Computed values

Al5P2AsN2 [I-4m2], 6 GPa
functional: DFT-r2SCAN
static εr: 11.0

Sc2Bi3Sb3S12 [R3]
functional: DFT-HSE06
calculated E_gap: 2.44 eV

cubic perovskite BaRuO3 [Pm-3m]
functional: PBEsol+SOC
magnitude of the largest atomic orbital magnetic moment: 0.010 μB

Y4O [Pm-3m]
functional: BEEF-vdW
volume: 24.5 Å³ per atom

Mn2Ge [P63/mmc]
functional: DFT-HSE06
remark: doubtful
softest optical mode frequency at q = 0 (negative if unstable): 76.23 1/cm

SbNTe [P21/c], +1% equibiaxial strain in (001)
functional: rVV10
volume: 34.9 Å³ per atom

BaCu2S2 [I41/amd]
functional: DFT-r2SCAN
static εr: 11.6

ZrSnO4 [I41md]
functional: DFT-HSE06
softest optical mode frequency at q = 0 (negative if unstable): 83.00 1/cm

W2RuAl3 [P63/mmc]
functional: DFT-r2SCAN
calculated E_gap: 0.00 eV

Al4PAs2Sb [Pmm2]
functional: DFT-PBEsol
volume: 23.7 Å³ per atom

Mg3CaO4 [Pmmm]
functional: HSE06+BSE
refractive index n at 589 nm with electron-hole interaction: 1.839

Ti2Si3C5 [I-4m2]
functional: DFT-PBEsol
remark: doubtful: the gap is so narrow that the bands may be inverted
hole effective mass mh* harmonically averaged over directions: 0.678 m0

KRhSe2 [R3m]
functional: DFT-r2SCAN
hole effective mass mh* harmonically averaged over directions: 1.420 m0

AgInCl4 [I-4], 1.5 GPa
functional: DFT-HSE06
calculated minimum direct band gap: 3.964 eV

Sr2PbSnO6 [P21/c]
functional: MS1
remark: doubtful
hole effective mass mh* harmonically averaged over directions: 0.895 m0

ZrTeS4 [P2/m]
functional: rVV10
heat of formation: -0.86 eV per atom

VHfS4 [P-6m2], in the WHfS4 lattice
functional: DFT (LDA)
magnetic moment: 0.10 Bohr magnetons per atom

SrHfF6 [Fm-3m], initial space group R-3
functional: HSE06+BSE
binding energy of the lowest zero-momentum exciton: 3.414 eV
lowest dipole-allowed exciton energy: 6.568 eV
refractive index n at 589 nm with electron-hole interaction: 1.442

HfWTi2Si4 [Pmm2]
functional: DFT-PBEsol
softest optical mode frequency at q = 0 (negative if unstable): 69.11 1/cm

Zr2RuIn [P4/mmm], 4 GPa
functional: DFT-PBEsol
average DOS within approximately ±0.2 eV of the Fermi level: 0.783 states/eV per atom
average band velocity magnitude at EF: 2.735 10⁵ m/s

PInO3 [Cmc21]
functional: BLYP
remark: doubtful
hole effective mass mh* harmonically averaged over directions: 2.335 m0

Ba2LuO3Cl [P4/nmm]
functional: DFT-r2SCAN
remark: without LO-TO splitting
highest-frequency Γ mode without LO–TO splitting: 583 1/cm

MgBeGe2P4 [I-4]
functional: DFT (LDA)
heat of formation: -0.25 eV per atom

SiCl3 [R-3], at 4 GPa
functional: HSE06+D3
calculated E_gap: 6.04 eV